a film of trigonal MgBr2(0001) on monoclinic ZrSe3(001) was studied in r²SCAN+rVV10, where its interfacial work of separation equals 0.215 J/m2, its shortest interfacial contact distance equals 3.67 Å and its interface dipole Δ equals -0.0343 eV.